{"compound": "4H-silicon carbide", "space_group": "P6₃mc, No. 186", "system": "interstitial boron atom, 4H polytype, charge +2, spin 1/2, about C3v symmetry, nucleus: C with 4 Si at 1.87 to 1.89 Å, 2.92 Å from the atom with the most spin, mean of 3 alike", "method": "DFT-HSE06", "¹³C hyperfine A-tensor eigenvalue closest to zero [MHz]": 3.74, "A(¹³C) principal value (second largest in magnitude) [MHz]": 3.78, "largest-magnitude principal value of the ¹³C hyperfine tensor [MHz]": 8.06, "core-polarization contribution to the ¹³C isotropic hyperfine coupling constant [MHz]": -0.71}
{"compound": "initially bare wurtzite ZnO(101̄0) after O → 2 Br substitution of 0.7 O per nm²", "system": "1.34 nm² surface cell", "method": "r2SCAN+rVV10", "remark": "from a provisional projection", "baseline mean ICOHP per surviving Zn–O back bond, prior to modification, surface Zn that goes on to bond 1 added Br [eV]": -2.19, "mean ICOHP of remaining zinc–oxygen back bonds after the modification at surface Zn attached to 1 added Br [eV]": -2.04}
{"compound": "substitutional F at the O site in amorphous InGaZnO₄", "system": "EF = CBM, chemical-potential references ½F₂, ½O₂", "method": "DFT-r2SCAN", "remark": "a learned potential made the glass; not checked against measurements; some sites trap no further electrons; some of its traps are shallow in r2SCAN, and may ionise in a larger cell", "σ(E_f) over sites, q = -1 [eV]": 0.67}
{"compound": "the reaction cyclo[C(C(C)(CH3))CHCHC(CH2)CHCH]* + O* → cyclo[C(C(C)(CH3))CHCHC(CH)CHCH]* + OH* on Ru(10-11)", "method": "rev-vdW-DF2", "remark": "this method missed its lab check", "reaction barrier referenced to the separately adsorbed reactants [eV]": 1.33}
{"compound": "a free-standing (110) film of 6 cation layers cut from tetragonal (P42/nmc) ZrO2", "system": "indexed on a 3.6 × 3.6 × 5.2 Å cell, with 1 × (3 O replaced by 2 N) on each face per 26 Å² cell", "method": "PBEsol on r2SCAN+rVV10 geometries", "remark": "not checked against measurements; it may have no barrier to the lower form; only metastable", "surface energy (mean of both faces, relative to the crystal and free NH3 and H2O at 0 K) [J m⁻²]": 4.54, "total energy referenced to the monoclinic (P21/c) bulk crystal and isolated NH₃ and H₂O at T = 0 K [meV per cation]": 1329.2, "ΔE_rxn for the bare film reacting with NH₃ to release H₂O, per 3 O exchanged for 2 N (negative = exothermic) [eV]": 4.490, "absolute vacuum-level difference between the two surfaces [eV]": 1.60}
{"compound": "aqueous-phase reaction H₂O + Si(NH₂)₃(N(CH₃)(SiH₃)) → SiH₃(NHCH₃) + Si(OH)(NH₂)₃", "system": "undissociated species, c = 1 mol/L, pure H2O as implicit solvent only", "method": "ωB97M-V/SMD//B3LYP-D4", "remark": "checked against only a few measurements", "Gibbs free energy change for the reaction at 25 °C [kJ mol⁻¹]": -48.8, "electronic energy change of the reaction [kJ mol⁻¹]": -32.1}
{"compound": "cleavage of the SiHBr₂–Br bond in gas-phase SiHBr₃", "method": "PBE0-D3(BJ)//ωB97X-D3(BJ)", "remark": "not checked against measurements", "ΔE_diss(0 K) [eV]": 3.80}
{"compound": "formation of [La(C₃H₂O₄)(H₂O)₈]⁺ and H₂O from [La(H₂O)₉]³⁺ and C₃H₂O₄²⁻ in aqueous solution", "system": "ligand, in any protonation state: malonate", "method": "r2SCAN-D4/SMD//B3LYP-D4 with no outer waters", "remark": "the same calculation in ωB97M-V/SMD missed its lab check; the method's mean absolute error on like measurements is 8.8 log units", "log10 of the complex formation constant at 25 °C": 9.9}
{"compound": "surface reaction CH₂CHCCH₂_ads → CH₂CCHCH_ads + H_ads on single-crystal Rh(111)", "method": "r2SCAN+rVV10//rev-vdW-DF2", "remark": "not checked against measurements; the slab's lower magnetic state isn't used", "reaction energy at infinite separation of the adsorbed species [eV]": -0.22}
{"compound": "wurtzite AlN alloyed with Mg and Hf at 8.33% and 8.33% of the cation sites, respectively", "system": "(0001) epitaxial film, +2% biaxial strain, alloy modeled by one Al₄₀Mg₄Hf₄N₄₈ SQS", "method": "DFT-r2SCAN", "remark": "the same calculation in r2SCAN+rVV10 missed its lab check", "thickness-mode electromechanical coupling coefficient kt² [%]": 18.1}
{"compound": "thermal ALD of NiAl on Al/Ni-terminated NiAl(110) from Ni(CO)4, then Al(CH3)3", "system": "doses: 10 Pa for 2 s then 100 Pa for 10 s, with 5 s purges", "method": "a mean-field microkinetic model on optB88-vdW//rev-vdW-DF2 (worse than guessing on published processes)", "remark": "this model missed its lab check; growth from the precursor alone may be false; the model has no sink for the precursor's carbon, so any that stays limits growth; saturation is unsure, as dense layers rebuild the surface; no growth of NiAl, with solid C favoured; that may be false, as this functional puts deposition too far uphill", "net number of Al atoms deposited per unit area per cycle at 100 °C [atoms/nm²]": 0.00, "net number of Ni atoms deposited per unit area per cycle at 100 °C [atoms/nm²]": 0.00}
{"compound": "transition state of the gas-phase reaction Ru(EtCp)(dmpd) + Si(OH)4 → Ru(OSi(OH)3)(EtCp) + Hdmpd", "system": "singlet path; second reactant: a molecular model of a silanol, in a model with no Si-H; surface modeled: silica; Hdmpd: 2,4-dimethyl-1,3-pentadiene, dmpd: 2,4-dimethylpentadienyl", "method": "ωB97X-D3(BJ)", "r(H–C) for the bond being formed [Å]": 1.38, "Mayer bond order between the bond-forming H and C atoms": 0.56}
{"compound": "θ-tantalum nitride", "space_group": "P6̄m2, No. 187", "system": "vacancy-mediated titanium diffusion on the tantalum sublattice, path: the lowest for long-range travel within one plane", "method": "DFT-r2SCAN", "remark": "not checked against measurements", "minimum eigenvalue of ΔPij = Pij(saddle) − ⟨Pij(ground state)⟩, averaged over orientations, P being the elastic dipole tensor (positive for expansion) [eV]": 0.1, "ΔP2 (ΔP1 ≤ ΔP2 ≤ ΔP3), principal values of the saddle-point elastic dipole minus the orientation-averaged ground-state dipole, positive = expansive [eV]": 1.5, "largest eigenvalue of ΔPij = Pij(saddle) − ⟨Pij(ground state)⟩ averaged over orientations (positive for lattice expansion) [eV]": 16.9}
{"compound": "disilicon dinitride oxide", "space_group": "Cmc2₁, No. 36", "system": "aluminum-on-silicon substitution neighboring a vacant nitrogen site, charge +1, spin 1/2, about C1 symmetry, nucleus: O with 2 Si at 1.59 to 1.66 Å, 1.59 Å from the atom with the most spin", "method": "DD-PBE0 on HSE06 geometries", "remark": "this charge is never the stable one; not fully relaxed", "Fermi contact hyperfine coupling a_iso of ¹⁷O [MHz]": -27.2, "anisotropic part b of the ¹⁷O hyperfine interaction (A∥ = a_iso + 2b) [MHz]": -7.03, "e²qQ/h for ¹⁷O [MHz]": -5.69, "spin-up minus spin-down electron count in the atom's Voronoi cell [electrons]": 0.043}
{"compound": "threefold-coordinated As with a dangling bond (bonded to one Al, one Ga and one In) near the interface of Al₂O₃ on As-terminated (001) In₀.₅Ga₀.₅As", "system": "1.1 Å into the In0.5Ga0.5As from interface 1, the upper As-terminated (001) face of In0.5Ga0.5As against Al2O3, total charge 0, reaction: among the atoms of As• + H2O, a step that breaks O-H and forms As-H", "method": "DFT-HSE06", "remark": "one path at one site in one model; may include a change elsewhere in the stack; not checked against measurements", "energy of the initial state with respect to the neutral dangling bond plus free H₂O [eV]": -0.33}
{"compound": "titanium disilicide", "space_group": "Cmcm, No. 63", "system": "O atoms randomly occupying interstitial sites, 6.1 defects per 100 lattice sites, static lattice, directionally averaged", "method": "LDA + Kubo-Greenwood on PBEsol geometries", "remark": "not checked against measurements", "residual resistivity ρ0 [μΩ·cm]": 144, "residual electrical resistivity normalized by defect concentration [μΩ cm per % of sites]": 24}
{"compound": "AlN (wurtzite), Y content 8.33% of cation sites", "system": "(0001) epitaxial film, +2% biaxial strain, alloy modeled by one Al₄₄Y₄N₄₈ SQS", "method": "DFT-r2SCAN", "remark": "not checked against measurements", "unit-cell parameter a [Å]": 3.234, "cell length c [Å]": 4.957}
{"compound": "amorphous ternary oxide containing gallium and zinc in a mole ratio of 2 to 1", "system": "Ga atom (neighbours O at 1.87, 1.87 and 1.87 Å; nearest metal Ga at 2.75 Å; 4.92 Å from the defect) with the most spin in its sphere at an O vacancy (charge +1; the missing O was bonded to 3 Ga; nearest metals Ga at 1.5 Å, Ga at 2.2 Å, Ga at 2.6 Å, Zn at 3.3 Å and Ga at 3.3 Å)", "method": "LAK on r2SCAN geometries", "remark": "a learned potential made the glass; this form is never the stable one in HSE06", "Ns↑ − Ns↓ in the atom's PAW sphere [electrons]": 0.081, "p-orbital spin population in the atom's PAW sphere [electrons]": 0.095, "nd↑ − nd↓ in the atom's PAW sphere [electrons]": 0.011}
{"compound": "adsorbed CH₃ on Al-terminated RuAl(100)", "method": "detailed balance with unit sticking on r2SCAN+rVV10//rev-vdW-DF2", "remark": "the same calculation in rev-vdW-DF2 missed its lab check on binding energies", "log10(k_des/s⁻¹) at 200 °C": -5.9, "log10(k_des/s⁻¹) at 300 °C": -2.2, "log10(k_des/s⁻¹) at 400 °C": 0.3}
{"compound": "gas-phase dissociative ionization e⁻ + GeMe(vinyl) → GeMe + C2H3⁺ + 2 e⁻", "method": "r2SCAN-D4//ωB97X-D3(BJ)", "remark": "not checked against measurements", "thermochemical threshold at 0 K [eV]": 11.75}
{"compound": "Ti(NH₂)(HF)F₃* dissociation into Ti(NH₂)F₃* and HF* on the N/Ti-terminated TiN(100) surface", "method": "rev-vdW-DF2", "remark": "freeing the products takes more than this barrier; a reactant or product has no intact minimum", "TS Ti···F distance (bond cleavage) [Å]": 3.31, "ν‡ (magnitude of the imaginary frequency, fixed slab) [1/cm]": 33, "Bader charge on the adsorbate in the transition state (net) [e]": -0.81, "ΔZPE‡ (forward) [eV]": 0.00}
{"compound": "isolated system of one neutral cadmium atom and one neutral tin atom", "system": "lowest electronic state found, relative to the separated-atom limit", "method": "scalar-relativistic Hartree-Fock", "remark": "not checked against measurements", "interatomic potential energy U(r) at r = 0.8 Å [eV]": 681.8, "interatomic potential energy U(r) at r = 0.9 Å [eV]": 431.3, "interatomic potential energy U(r) at r = 1 Å [eV]": 281.7, "interatomic potential energy U(r) at r = 1.1 Å [eV]": 186.7, "interatomic potential energy U(r) at r = 1.2 Å [eV]": 120.6, "interatomic potential energy U(r) at r = 1.3 Å [eV]": 78.39}
{"compound": "oxygen vacancy with incorporated sulfur near the interface between amorphous HfO₂ and the amorphous InGaZn₄O₇ beneath it", "system": "0.2 Å from interface 1 on the amorphous HfO₂ side", "method": "HISS", "remark": "one site in one model; the defect moves or rebonds away from this site; a lower structure may be missing; not checked against measurements", "S binding energy with EF at the conduction band edge of a-InGaZn₄O₇ (free-atom reference, positive = bound) [eV]": 2.16}
{"compound": "SbH₃ adsorbed on the hydroxylated α-Al₂O₃ (0001) surface (15.3 bridging OH nm⁻²)", "system": "adsorbed as the whole molecule, 0.73 per square nanometre", "method": "RPBE-D3//r2SCAN+rVV10", "remark": "not checked against measurements", "electronic adsorption energy ΔE_ads, exothermic negative [eV]": -0.43}